Computed values

## In$_4$AlP$_2$N$_3$ (Imm2)
HISS results
remark: doubtful: it includes the strain energy of another functional's geometry
enthalpy of mixing ΔH$_{mix}$ from the Imm2 end members In$_4$AlP$_5$ and In$_4$AlN$_5$: 180.8 meV atom⁻¹